Calculated properties

r2SCAN+rVV10//rev-vdW-DF2 gives HCOOH* → COOH* + H* on Ru(0001) precovered with 2.0 CH<sub>2</sub>CHCHCH<sub>2</sub>/nm² (surface cell area 1.02 nm²) (remark: the same calculation in rev-vdW-DF2 missed its lab check on clean surfaces' barriers; any barrier to entering the layer is left out) an energy of the transition state relative to the gas-phase reactant of -0.87 eV.